| crystal | space group | system | method | total spin moment per cell [μB] | maximum atom-resolved spin moment [μB] |
|---|---|---|---|---|---|
| Cu2ZnSiS4 | Pmn21, orthorhombic | Ni(Cu) defect, 1 of 8 replaced | r2SCAN | 1 | 0.853 |